Simulation summary

formula & symmetry & method & result \\
\hline
PdInSn & R3m & LDA & DOS near E_F (about ±0.2 eV) 0.443 states/eV per atom; average Fermi velocity 7.361 10⁵ m/s \\
KB6 & Pm-3m & LDA & DOS near E_F (about ±0.2 eV) 0.255 states/eV per atom \\